Computed values

Q: What does transition-state theory on r²SCAN+rVV10 give for H2O adsorbed on a full inhibitor layer of 1-hexyne (bound by BuCCH → C6H9* + ½ H2; 5.4 per nm²) on bare W(110) (1.48 nm² cell, gas at 10 Pa) (remark: this method missed its lab check on layers' densities and losses)?
A: The log10 of the equilibrium fractional coverage by the intact molecule, ignoring reactions (250 °C) is -6.7.